Simulation summary

* slab of Si(100)-(2×1) with each dimer atom capped by one H and HCl subsequently added at an areal density of 2.5 nm⁻², recoil ejection of SiHCl from the surface, whole SiHCl group kicked along the outward surface normal, 2 Si–Si bonds to the surface, group's Si atom 3.12 Å below the topmost atom, 1.18 nm² cell, 0 K: PBEsol on r²SCAN geometries (remark: the same calculation in r2SCAN missed its lab check on differences between elements' cohesive energies) single-point removal energy of neutral SiHCl with no geometry optimization 4.51 eV
* clean Mo(110) + 1.2 S/nm², recoil ejection of Mo from the surface, Mo kicked along the outward surface normal, bonded to the surface by 10 Mo-Mo and 1 Mo-S bonds, 1.66 Å beneath the topmost atom, 0.84 nm² supercell, T = 0 K: r²SCAN (remark: this method missed its lab check on differences between elements' cohesive energies) energy cost of removing a neutral molybdenum atom with all atomic positions fixed 7.32 eV
* fluorinated monoclinic HfO2(001), with 7.6 bridging F per nm², then modified (added HF: 0.9 per nm²), recoil ejection of OH from the surface, surface-normal impulse toward the vacuum on all of OH, linked to the slab by 2 O–Hf bonds, its O located 0.96 Å below the uppermost atom, 1.06 nm² cell at 0 K: PBEsol on r²SCAN geometries (remark: not checked against measurements) single-point removal energy of neutral OH with no geometry optimization 6.68 eV
* H-passivated Si0.5Ge0.5(100)-2×1 (one H on every dimer atom) after an uptake of 3.3 HF/nm², recoil ejection of GeHSiF3 from the surface, whole GeHSiF3 group kicked along the outward surface normal, 2 Ge–Ge bonds to the surface, group's Ge atom 3.13 Å below the topmost atom, 1.22 nm² cell, 0 K: r²SCAN+rVV10 on r²SCAN geometries (remark: not checked against measurements) single-point removal energy of neutral GeHSiF3 with no geometry optimization 4.62 eV
* reconstructed OH-terminated amorphous InGaZnO4 after substitution of OH by Br at an areal density of 0.9 nm⁻², recoil ejection of Br from the surface, T = 0 K, cell area A = 1.16 nm², outward recoil ⊥ surface, outermost Br bound to 1 surface In: RPBE on r²SCAN geometries (remark: not checked against measurements; a learned potential made the glass) energy cost of removing a neutral bromine atom with all atomic positions fixed 3.29 eV
* surface-fluorinated bixbyite Y2O3(111), 3.1 bridging F nm⁻², recoil ejection of O from the surface, T = 0 K, cell area A = 1.94 nm², outward recoil ⊥ surface, O bound to 3 substrate Y atoms, height −0.55 Å relative to the topmost atom: PBEsol on r²SCAN geometries (remark: not checked against measurements) energy cost of removing a neutral oxygen atom with all atomic positions fixed 9.94 eV
* monolayer of MoS2, then modified (S replaced by 2 O: 11.5 per nm²), recoil ejection of MoO4 from the surface, kick along the outward normal to the group MoO4 as a whole with ligands that it shared with its neighbours, which has 2 Mo-O and 3 O-Mo bonds to the surface and whose Mo lies 1.85 Å below the highest atom, 1.40 nm² cell at 0 K: PBEsol on r²SCAN geometries (remark: not checked against measurements) single-point removal energy of neutral MoO4 with no geometry optimization 16.28 eV
* Ru(0001), with a quarter layer of O in hcp hollows (2×2), recoil ejection of O from the surface, θ = 50° from the outward normal, φ random over open azimuths, highest atom O with 3 O-Ru surface bonds, 1.01 nm² cell, T = 0 K: RPBE on r²SCAN geometries (remark: the same calculation in r2SCAN missed its lab check on differences between elements' cohesive energies) energy cost of removing a neutral oxygen atom with all atomic positions fixed 5.53 eV
* rearranged form of amorphous SiO2 with OH, then modified (added HCl: 4.1 per nm²), recoil ejection of SiCl2 from the surface, kick along the outward normal to the group SiCl2 as a whole, which has 2 Si-O bonds to the surface and whose Si lies 2.29 Å below the highest atom, 1.45 nm² cell at 0 K: HSE06 on r²SCAN geometries (remark: not checked against measurements; a learned potential made the glass) single-point removal energy of neutral SiCl2 with no geometry optimization 10.03 eV
* clean Al(110) + 4.4 O/nm², recoil ejection of O from the surface, momentum imparted along the outward normal to the topmost atom, O, held to the surface by 2 O-Al bonds, 0.90 nm² surface cell at 0 K: PBEsol on r²SCAN geometries (remark: the same calculation in r2SCAN missed its lab check on differences between elements' cohesive energies) energy cost of removing a neutral oxygen atom with all atomic positions fixed 8.78 eV
* clean Cu(111) + 1.5 O/nm², recoil ejection of Cu from the surface, Cu kicked along the outward surface normal, bonded to the surface by 9 Cu-Cu and 1 Cu-O bonds, 1.09 Å beneath the topmost atom, 0.66 nm² supercell, T = 0 K: r²SCAN (remark: this method missed its lab check on differences between elements' cohesive energies) energy cost of removing a neutral copper atom with all atomic positions fixed 5.18 eV
* originally bare monoclinic ZrO2(-111) on which O has been replaced by 2 F at 3.0 per nm², recoil ejection of Zr from the surface, outward normal kick, Zr site with 4 Zr-O and 3 Zr-F bonds to the surface, 1.76 Å down from the uppermost atom, 1.33 nm² surface cell at 0 K: r²SCAN+rVV10 on r²SCAN geometries (remark: not checked against measurements; the free atom's calculated spin isn't the real one's) energy cost of removing a neutral zirconium atom with all atomic positions fixed 25.35 eV
* β-Si3N4(0001) functionalized with 6.0 Cl/nm² and 6.0 NH/nm², recoil ejection of SiCl from the surface, surface-normal impulse toward the vacuum on all of SiCl, linked to the slab by 3 Si–N bonds, its Si located 1.80 Å below the uppermost atom, 1.50 nm² cell at 0 K: PBEsol on r²SCAN geometries (remark: not checked against measurements) single-point removal energy of neutral SiCl with no geometry optimization 12.81 eV
* 1L-WSe2, recoil ejection of Se from the surface, θ = 50° from the outward normal, φ random over open azimuths, highest atom Se with 3 Se-W surface bonds, 1.51 nm² cell, T = 0 K: HSE06 on r²SCAN geometries (remark: not checked against measurements) energy cost of removing a neutral selenium atom with all atomic positions fixed 5.90 eV
* fluorinated α-Al2O3(0001), with 5.1 terminal F and 5.1 bridging F per nm², recoil ejection of F from the surface, kick along the outward normal to the F atom, which has 3 F-Al bonds to the surface and lies 2.33 Å below the highest atom, 1.37 nm² cell at 0 K: r²SCAN (remark: not checked against measurements) energy cost of removing a neutral fluorine atom with all atomic positions fixed 7.90 eV
* hexagonal (wurtzite) ZnO(10-10), starting from the bare surface, with 2 Cl in place of O at 0.7 per nm², recoil ejection of ZnCl from the surface, collective outward-normal kick to ZnCl including bridging ligands, 2 Zn-O, 1 Zn-Cl and 1 Cl-Zn surface bonds, Zn 1.71 Å below the highest atom, 1.34 nm² cell, 0 K: PBEsol on r²SCAN geometries (remark: not checked against measurements) single-point removal energy of neutral ZnCl with no geometry optimization 5.72 eV